N12 run on Cd2PdPt3Y2 (P3m1, no. 156) finished: formation energy = -0.76 eV per atom
r2SCAN+rVV10 run on PdTaNbTe6 (Cm) finished: ρ_calc = 7.719 g/cm3, average nearest-neighbor distance ⟨d_NN⟩ = 2.716 Å, a-axis length = 13.72 Å, cell length b = 3.585 Å, unit cell dimension c = 11.26 Å, cell angle beta (conventional cell) = 117.1 °
GFN1-xTB (tight binding) run on B4N3Sb (Amm2, no. 38) finished: average volume per atom = 10.5 Å³/atom
DFT (PBEsol) run on AsCr2IrO8 (Cmmm, no. 65) finished: average volume per atom = 9.7 Å³/atom
GW (G0W0 from HSE06) run on ordered Mg0.25Zn0.75Se0.125S0.125Te0.75 (Cm, no. 8) finished: calculated E_gap = 2.67 eV
r2SCAN meta-GGA run on Co4In3Mn (R-3m, no. 166), +1.5% (0001) biaxial strain finished: electronic density of states near the Fermi level (within about 0.2 eV) = 0.906 states/eV per atom, spin polarization ratio near the Fermi energy = -52.75 %, highest spin moment of any atom = 3.698 Bohr magnetons
r2SCAN meta-GGA run on AlLa2NiO6 (R-3, no. 148), spin-paired calculation finished: electronic density of states near the Fermi level (within about 0.4 eV) = 0.353 states/eV per atom, ΔE relative to the ferromagnetic (FM) start = 376.7 meV per Ni atom
r2SCAN meta-GGA run on Be2MgS5Zn2 (R3m, no. 160), R3m-ordered, unlike-pair fraction 10% finished: calculated E_gap = 3.13 eV
rev-vdW-DF2 run on H6SeSBr2 (R3m), +1% biaxial strain in the (0001) plane, other dimensions held (remark: doubtful) finished: effective mass of electrons = 0.54 m_e
EAM (force field) run on Pt5Ag3 (R-3m) finished: shear modulus (VRH average) = 62.89 GPa, Hill Young's modulus E_H = 173.1 GPa, single-crystal elastic constant C11 = 347.7 GPa, single-crystal elastic constant C12 = 200.7 GPa, single-crystal elastic constant C13 = 176.3 GPa, single-crystal elastic constant C33 = 304.3 GPa
r2SCAN meta-GGA run on Co2NiPdRu4 (Amm2, no. 38) finished: electronic density of states near the Fermi level (within about 0.2 eV) = 0.986 states/eV per atom, spin polarization ratio near the Fermi energy = 8.61 %, shear modulus (VRH average) = 112.8 GPa, Hill Young's modulus E_H = 293.9 GPa, highest spin moment of any atom = 1.851 Bohr magnetons, Poisson's ratio (Hill) = 0.303
DFT-LDA run on Bi2S6Sr3 (R-3m, no. 166) (remark: doubtful: it includes the strain energy of another functional's geometry) finished: formation energy = -1.54 eV per atom
r2SCAN meta-GGA run on Cu3ZnAl2 (Imma), -3.6% biaxial strain in the (001) plane finished: average of the two in-plane principal stresses (tension taken as positive) = -12.11 GPa
DFT (PBEsol) run on Bi4S7Sn (Cm, no. 8), under uniaxial strain of -3% in the [100] direction (remark: doubtful: the gap is so narrow that the bands may be inverted) finished: hole effective mass m_h* harmonically averaged over directions = 0.297 m_e
r2SCAN meta-GGA run on Ge6HfPt6 (P6/mmm, no. 191) finished: average volume per atom = 16.7 Å³/atom
rVV10 run on V3Te4Se2 (P3m1) finished: ρ_calc = 5.986 g/cm3, average nearest-neighbor distance ⟨d_NN⟩ = 2.675 Å, a-axis length = 3.565 Å, unit cell dimension c = 20.70 Å, mean Te-site bond distance (CN = 3) = 2.721 Å
PET-OMat-S (machine-learned potential) run on BiCuFe (P4/nmm, no. 129) finished: shear modulus (VRH average) = 26.72 GPa, Hill Young's modulus E_H = 71.08 GPa, single-crystal elastic constant C11 = 112.8 GPa, single-crystal elastic constant C12 = 82.00 GPa, single-crystal elastic constant C13 = 53.67 GPa, single-crystal elastic constant C33 = 68.11 GPa
PET-OMAD-S (machine-learned potential) run on Ag4Ba2InPb3 (P-4m2, no. 115) finished: average volume per atom = 27.2 Å³/atom
DFT (PBEsol) run on Co7Pd (P-6m2, no. 187), +0.5% (10-10) biaxial strain finished: unit cell dimension c = 4.057 Å, ρ_calc = 9.690 g/cm3, average nearest-neighbor distance ⟨d_NN⟩ = 2.463 Å, shortest center-to-vertex distance in the Co coordination polyhedron = 2.422 Å, largest Co–ligand distance in the first coordination shell = 2.623 Å, out-of-plane strain ε_⊥ for the (10-10) orientation = -0.399 %
PET-OMat-S (machine-learned potential) run on HfAg4Zn (F-43m) finished: frequency of the lowest Γ-point optical mode (negative values denote imaginary frequencies) = -46.46 1/cm
r2SCAN meta-GGA run on Hf5MoNi4 (P4/mmm) finished: electronic density of states near the Fermi level (within about 0.2 eV) = 0.872 states/eV per atom, shear modulus (VRH average) = 48.43 GPa, Hill Young's modulus E_H = 131.9 GPa, single-crystal elastic constant C11 = 228.8 GPa, single-crystal elastic constant C12 = 129.9 GPa, single-crystal elastic constant C13 = 123.4 GPa
HSE06 hybrid DFT run on zinc-blende HgSe (F-43m) (remark: doubtful: it includes the strain energy of another functional's geometry) finished: ΔE (vs. P63/mmc phase) = -120.5 meV/atom
MS2 run on AsAuIn2S2 (I-4m2, no. 119) finished: calculated E_gap = 0.00 eV
GW (G0W0 from HSE06) run on BeSeTeZn (Pmm2, no. 25), -1% (010) biaxial strain finished: calculated minimum vertical band gap = 2.672 eV